{"compound": "orthorhombic dichromium boride", "system": "(010) surface plane, 7.3 Å thick film", "method": "LDA", "remark": "doubtful: it includes the strain energy of another functional's geometry", "specific surface energy [J/m2]": 4.13}
{"compound": "orthorhombic Ag2SnS2Se", "space_group": "Cmc21, no. 36", "system": "(100) surface plane, 12.2 Å thick film", "method": "HSE06", "calculated bandgap [eV]": 1.85}
{"compound": "CsRbTlBi", "system": "(010) thin film, roughly 9 angstroms thick, using the ordered phase's crystallographic axes", "method": "PBEsol", "cell parameter a [Å]": 4.777, "lattice parameter b [Å]": 11.46, "nearest-neighbor distance averaged over all atoms [Å]": 3.361, "distance between the outermost atomic planes [Å]": 7.335}
{"compound": "orthorhombic TiIrGe", "space_group": "Pnma, no. 62", "system": "neutral titanium vacancy, periodic cell with 24 atoms", "method": "PBEsol", "D(E) averaged from about 0.4 eV below to about 0.4 eV above EF [states/eV per atom]": 0.626}
{"compound": "niobium gallium carbide MAX phase", "system": "selenium substituting for carbon, 1 in every 8 substituted", "method": "PBEsol+DMFT", "largest long-lived d-shell local moment in the paramagnetic state [μ_B]": 0.129, "largest instantaneous d-shell magnetic moment [μ_B]": 1.718}
{"compound": "rhombohedral AlNbC2", "space_group": "R-3m, no. 166", "system": "(11-20) surface plane, 6.2 Å thick film", "method": "HSE06", "conduction band minimum below the vacuum level [eV]": 4.13}
{"compound": "rhombohedral MgIn2SnO6", "space_group": "R3, no. 146", "method": "r²SCAN", "calculated bandgap [eV]": 2.48}
{"compound": "LaScCu4", "space_group": "P6/mmm", "method": "BEEF-vdW", "formation energy per atom [eV per atom]": -0.24}
{"compound": "monoclinic Mg2Y3Au3Zn", "space_group": "Cm, no. 8", "system": "neutral gold vacancy (next to 2 Mg, 6 Y and 1 Zn), pure-element reservoirs, 27-atom supercell", "method": "r²SCAN", "formation enthalpy [eV]": 2.58}
{"compound": "tetragonal Pt5TlAs", "space_group": "P4/mmm, no. 123", "method": "r²SCAN", "D(E) averaged from about 0.4 eV below to about 0.4 eV above EF [states/eV per atom]": 0.228}
{"compound": "rhombohedral ZrNb3C3", "space_group": "R3m, no. 160", "system": "neutral niobium vacancy (site 3 of 3), periodic cell with 28 atoms", "method": "r2SCAN+SOC", "D(E) averaged from about 0.4 eV below to about 0.4 eV above EF [states/eV per atom]": 0.491}
{"compound": "rhombohedral Ba3NiO4", "space_group": "R-3c, no. 167", "system": "rhenium substituting for nickel, 1 in every 4 substituted", "method": "mBEEF", "total spin magnetic moment of the cell [μ_B]": 7, "maximum local spin moment [μ_B]": 1.394}
{"compound": "tetragonal VPd9Zn2", "space_group": "P4/mmm, no. 123", "system": "neutral vanadium vacancy, pure-element reservoirs, 48-atom supercell", "method": "PBEsol", "formation enthalpy [eV]": 2.79}
{"compound": "TiNbCAs", "space_group": "P-3m1", "system": "(11-20) surface, 4.9 Å film", "method": "HSE06", "calculated bandgap [eV]": 0.00}
{"compound": "rhombohedral SrMgSe2", "space_group": "R-3m, no. 166", "system": "(10-10) surface plane, 9.5 Å thick film", "method": "r2SCAN+SOC", "remark": "doubtful: the cells may differ in a second way, such as a distortion that only some of them made, so their differences needn't come from the stated change", "conduction band minimum below the vacuum level [eV]": 3.15}
{"compound": "Mn3CoSi4", "space_group": "R3", "system": "Fe substituting for Co, 1 in 4", "method": "PBEsol", "D(E) averaged from about 0.4 eV below to about 0.4 eV above EF [states/eV per atom]": 0.829, "spin polarization near EF [%]": -8.92, "total spin magnetic moment of the cell [μ_B]": 6.969, "maximum local spin moment [μ_B]": 0.644}